r2SCAN+U with independent particles and r2SCAN+U's gap, at long wavelengths predicts that MgV2O5 (Cmcm) (gap: own, wavelength: 589, thickness: 500) has a long-wave refractive index by independent particles of 2.04 and a long-wave birefringence by independent particles of 0.236.